Calculated properties

a-Si14As14Te72 (at.%); r²SCAN+D3 (remark: a learned potential made the glass); energy of formation: 0.071 eV atom⁻¹
a-O45.45Si36.36N18.18, C_{i}, site-averaged; HSE (remark: this method failed its lab check in oxides; a learned potential made the glass; HSE06 spreads holes too much in silica; only 3 of 6 sites gave a value); effective Hubbard U in charge state 0: 2.42 eV